Computed values

We ran LAK on r²SCAN geometries on an In atom (neighbours O at 2.12, 2.13, 2.14, 2.17 and 2.20 Å; nearest metal In at 3.23 Å; 3.73 Å from the defect) at an O vacancy (charge +1; the missing O was bonded to 2 Ga and 1 Zn; nearest metals Ga at 1.8 Å, Zn at 2.1 Å, Ga at 2.5 Å, In at 3.4 Å and In at 3.7 Å) in amorphous InGaZnO₄ with a low mass density of 5.24 g cm⁻³ (remark: a learned potential made the glass; this form is never the stable one in HSE06) and found that its net s spin on the atom (in its PAW sphere) is 0.001 electrons, its net p spin on the atom (in its PAW sphere) is 0.000 electrons and its net d spin on the atom (in its PAW sphere) is 0.000 electrons.